- Zn on Si's site near the interface of amorphous SiO2 on amorphous InGaZnO4, 2.1 Å into the amorphous SiO2 from interface 2, at a site bonded to 4 O: HISS (remark: one site in one model; shallow levels aren't counted; includes a wider rearrangement of the stack) lowest-formation-energy charge state with the Fermi level at the valence band edge of amorphous InGaZnO4 0.00 e, charge state of lowest formation energy at the conduction band minimum of amorphous InGaZnO4 -2 e